DFT results

ordered Hf0.5Ti0.5O2 (P21212, #18), point defect Vac(O)^{×}, O-rich; r2SCAN; E_f: 5.80 eV
HfY4N5 (R-3m, #166), point defect Vac(N)^{×}, N-rich; r2SCAN; E_f: 4.23 eV
NbRuO4 (I41md, #109), point defect Vac(O)^{×}, O-rich; r²SCAN+rVV10; E_f: 4.51 eV
HfZnN2 (Pna21, #33), point defect Vac(Zn)^{×}, Zn-rich; r2SCAN; E_f: 5.27 eV